Computed values

We ran r2SCAN+U on Cs2TlPu3O12 [C2/m] and found that its mean atomic volume is 18.1 Å3/atom. We ran r2SCAN+U on Yb2Co(SO4)2(TeO3)2 [P-1] and found that its electron density-of-states effective mass is 12 m0, its effective density of states for electrons at T = 300 K is 1e+21 per cm³, its CB1–CB2 separation within the CBM spin channel is 0.00 eV, its energy offset to the CBM of the other spin channel is 3.37 eV, its effective hole mass is 9.5 m0 and its valence-band density-of-states effective mass is 6.2 m0.